Calculated properties

Formula & Space group & Case & Functional & Remark & Result \\
\hline
NbW$_3$S$_7$Se & P3m1 & Br$_\text{Se}$ center, site fraction 1/4 & PET-MAD-S 1.6 (machine-learned potential) & doubtful: it includes the strain energy of another functional's geometry & substitution energy -0.54 eV \\
WMo9 & P4/mmm & (101) surface, 9.2 Å film & DFT (PBEsol) & doubtful & density of states within about 0.2 eV of the Fermi level 0.799 states/eV per atom \\
sulvanite-type copper vanadium selenide & - & Zn$_\text{Cu}$ center, site fraction 1/12 & DFT (PBEsol) & - & net spin moment of the cell 1.004 μB; largest spin moment on one atom 0.531 μB \\
Nb$_2$Ni (100) surface & I4/mcm & thickness t = 6.2 Å & r2SCAN meta-GGA & - & density of states within about 0.2 eV of the Fermi level 1.344 states/eV per atom \\